Calculations on ordered AlP$_{0.8}$As$_{0.2}$ (Imm2) (at 2 GPa) with PBEsol yield an average volume per atom of 20.5 Å^3/atom.
Calculations on MnPtH$_6$ (R$\bar{3}$) with TASK yield a magnetic moment of 0.00 μ_B/atom.